BaCuScS3 in Cmcm (elements: Ba and Sc) was studied in r2SCAN, where its ΔE for the lowest-energy Ba↔Sc site swap equals 3.72 eV.